Calculated properties

PdPt$_{7}$Ge$_{2}$ (Cm, No. 8)
functional: GGA-PBEsol
softest optical mode frequency at q = 0 (negative if unstable): 49.99 cm⁻¹

Ag2CuAsSe4 (I-4)
functional: r2SCAN meta-GGA
volume: 24.3 Å^3/atom

Ga2PN (P4/mmm), +2.4% biaxial strain in the (001) plane
functional: rev-vdW-DF2
volume: 14.1 Å^3/atom

rock-salt TiN (Fm-3m)
functional: AM05
DOS within ~0.2 eV of E$_{F}$: 0.402 states/eV per atom
average electron speed at the Fermi level: 7.292 10⁵ m/s
orientationally averaged unscreened plasma frequency: 7.912 eV
ρ × λ (directional average): 5.957 10⁻¹⁶ Ω m²
experimental value: plasma energy = 7 eV

cubic ZrO2 (Fm-3m)
functional: GGA-PBEsol
G$_{H}$: 110.2 GPa
Young's modulus (Voigt–Reuss–Hill average): 289.0 GPa
total-energy difference E − E_P42/nmc: 20.77 meV atom⁻¹
ν$_{H}$: 0.311
speed of sound (longitudinal, polycrystalline): 7.987 km s⁻¹
experimental value: Young's modulus = 210 GPa (cubic), Poisson's ratio = 0.31 (cubic, 298 K); ZrO2 (monoclinic, P21/c): shear modulus = 97 GPa (polycrystal, extrapolated to zero porosity); ZrO2 (phase not stated): longitudinal speed of sound = 7020 m/s, or 7.02 km/s (ceramic, sample density 5.70 g/cm3)

ZnTe (C2/m)
functional: r²SCAN+D3(BJ)
lattice parameter along the a axis: 7.403 Å
lattice constant b: 4.274 Å
c: 7.463 Å
crystallographic density D$_{x}$: 5.751 g/cm^3
average nearest-neighbor distance: 2.641 Å
avg. distance from Te to its 4 NNs: 2.676 Å
experimental value: ZnTe (F-43m): density = 5.51 g/cm³ (300 K)

Ag2MgSnCl6 (R3)
functional: GGA-PBEsol
B$_{0}$: 44 GPa

ReNCl$_{4}$ (I4, No. 79), at 2 GPa
functional: rVV10
calculated band-gap energy: 0.79 eV

Au$_{2}$PdZn (P4/mmm, No. 123)
functional: r2SCAN meta-GGA
DOS within ~0.2 eV of E$_{F}$: 0.302 states/eV per atom

InGa3P3As (Cm)
functional: GFN1-xTB (tight binding)
volume: 23.3 Å^3/atom

WIr2Ni (I4/mmm)
functional: GGA-PBEsol
volume: 13.6 Å^3/atom

ordered Mg$_{0.5}$Hg$_{0.5}$Te (P$\bar{4}$m2, No. 115)
functional: PET-OMAD-S (machine-learned potential)
energy relative to the composition-weighted average of HgTe and MgTe in their F$\bar{4}$3m forms: 13.63 meV atom⁻¹

NaAlH$_{4}$ (Cmcm, No. 63)
functional: r2SCAN meta-GGA
calculated direct band gap: 5.537 eV

TiNbCN (R$\bar{3}$m, No. 166)
functional: HSE06 hybrid DFT
DOS within ~0.2 eV of E$_{F}$: 0.262 states/eV per atom

HfZrRuN$_{3}$ (P3m1, No. 156)
functional: SCAN
DOS within ~0.2 eV of E$_{F}$: 0.329 states/eV per atom

CaGa$_{3}$ (Pm$\bar{3}$m, No. 221)
functional: PET-OMat-S (machine-learned potential)
B$_{0}$: 38 GPa

MoCr$_{7}$ (I4/mmm, No. 139)
functional: r2SCAN meta-GGA
crystallographic density D$_{x}$: 8.012 g/cm^3
average nearest-neighbor distance: 2.476 Å
lattice parameter along the a axis: 4.068 Å
c: 11.52 Å
mean bond length between the Mo site and its 8 nearest neighbours: 2.513 Å

MoCo2B2 (I4/mmm)
functional: GGA-PBEsol
DOS within ~0.2 eV of E$_{F}$: 0.660 states/eV per atom
G$_{H}$: 187.0 GPa
Young's modulus (Voigt–Reuss–Hill average): 470.1 GPa
elastic stiffness constant C$_{11}$: 520.8 GPa
elastic stiffness constant C$_{12}$: 232.5 GPa
elastic stiffness constant C$_{13}$: 209.5 GPa

K$_{2}$Bi$_{2}$O$_{5}$ (P1, No. 1)
functional: WC
conduction-band effective mass: 2.26 m_0

CaLaPTe (R3m, No. 160)
functional: MVS
hole effective mass (harmonic mean over directions): 0.454 m_0

Ba$_{2}$Y$_{2}$O$_{5}$ (C2/m, No. 12), -3% uniaxial strain along [100]
functional: BEEF-vdW
volume: 17.7 Å^3/atom

Na$_{2}$TiCl$_{6}$ (P$\bar{3}$m1, No. 164)
functional: HSE06 hybrid DFT
calculated direct band gap: 3.298 eV

Cs2KNaOI2 (Immm), -1.2% biaxial strain in the (001) plane
functional: GGA-PBEsol
volume: 35.9 Å^3/atom

TiSi$_{3}$C$_{4}$ (Amm2, No. 38), +0.75% uniaxial strain along [010]
functional: HSE06 hybrid DFT
calculated direct band gap: 2.530 eV

Sc$_{6}$TeS$_{12}$ (R$\bar{3}$, No. 148)
functional: GGA-PBEsol
DOS within ~0.4 eV of E$_{F}$: 0.192 states/eV per atom

PdP2S6 (Pmna)
functional: MACE-MPA-0 (machine-learned potential)
volume: 23.2 Å^3/atom

SrPtSn (P4/nmm)
functional: BEEF-vdW
DOS within ~0.2 eV of E$_{F}$: 0.673 states/eV per atom

Pb$_{2}$CdSnTe$_{4}$ (R$\bar{3}$m, No. 166)
functional: r2SCAN meta-GGA
remark: without LO-TO splitting
ω$_{max}$(Γ): 130 cm⁻¹

SnS$_{2}$ (R$\bar{3}$m, No. 166), +1.6% biaxial strain in the (0001) plane, other dimensions held
functional: PET-MAD-S 1.6+D3(BJ) (machine-learned potential)
strain energy per atom: 6.235 meV atom⁻¹
average in-plane stress (σ$_{xx}$ + σ$_{yy}$)/2 (tensile > 0): 2.633 GPa

NaLi$_{2}$F$_{3}$ (I4/mmm, No. 139)
functional: PET-MAD-S 1.6 (machine-learned potential)
volume: 10.5 Å^3/atom

Ba$_{2}$LaSbO$_{6}$ (Fm$\bar{3}$m, No. 225)
functional: r²SCAN+SOC
calculated band-gap energy: 4.98 eV

Sc$_{2}$AgF$_{8}$ (C2/m, No. 12)
functional: optB88-vdW
volume: 12.8 Å^3/atom